Computed values

| crystal | space group | case | functional | e²qQ/h for ¹¹B [MHz] | Voronoi atomic spin population ρ [electrons] |
|---|---|---|---|---|---|
| h-BN | P63/mmc | vacancy of B next to a vacancy of N, at the measured lattice, charge -1, spin 1/2, about C2v symmetry, nucleus: B with 3 N at 1.40 to 1.50 Å, 1.4 Å from the atom with the most spin, mean of 2 alike | r2SCAN on HSE06 geometries | 3.45 | 0.011 |